First-principles data

HgGeBr$_3$Cl$_3$, freestanding sheet | PBEsol (remark: doubtful: the cell and its end members may not have kept one structure) | E$_{mix}$ (reference: HgGeCl$_6$ and HgGeBr$_6$ sheets of the same type) -3.713 meV/atom
HgGeBr$_5$Cl, freestanding sheet | PBEsol (remark: doubtful: the cell and its end members may not have kept one structure) | E$_{mix}$ (reference: HgGeCl$_6$ and HgGeBr$_6$ sheets of the same type) -0.966 meV/atom
HgGeBrCl$_5$, freestanding sheet | LDA (remark: doubtful: it includes the strain energy of another functional's geometry) | E$_{mix}$ (reference: HgGeCl$_6$ and HgGeBr$_6$ sheets of the same type) -1.030 meV/atom